Computed values

* a free-standing (111) film of 6 cation layers cut from polar orthorhombic (Pca21) HfO2, polar axis c, 1×2 cell, with 2 × (OH⁻ added on the positive face and H⁺ added on the negative face) per 90 Å² cell: r²SCAN+rVV10 (remark: not checked against measurements) surface stress along the cell's 7.11 Å edge (positive if tensile) 4.94 N/m, surface stress perpendicular to the cell's 7.11 Å edge (positive if tensile) 3.47 N/m, magnitude of the shear surface stress along the cell's 7.11 Å edge 0.45 N/m